Simulation summary

Compound & Symmetry & System & Theory & Volume [Å³/atom] \\
\hline
CoNi3Si8 & Pmmm & +2% biaxial strain in the (001) plane & PBE & 13.5 \\
LuOs2Si2 & I4/mmm & - & PET-OMat-S (machine-learned potential) & 16.5 \\
cubic Ba3WS6 & #225 & at 1.5 GPa & PET-MAD-S 1.6 (machine-learned potential) & 28.2 \\
MgZn4O5 & R-3m & -1.5% biaxial strain in the (0001) plane & r2SCAN & 9.5 \\